r²SCAN predicts that TiRh2 (space group Cmmm) has a crystallographic density D_x of 9.87 g/cm^3, an energy above the lowest-energy combination of other phases of 28 meV per atom, an atomisation energy per atom of 5.95 eV/atom and a N(E_F) of 0.67 per eV per atom.